* near-interface P vacancy, Al2O3 on In-terminated (001) InP, 2.0 Å into the InP from interface 1, the upper cation-terminated (001) face of InP against Al2O3: HISS (remark: one site in one model; a metastable level in HSE06; the same calculation in HSE06 missed its lab check) +3/+2 trap level above the InP valence band edge 0.73 eV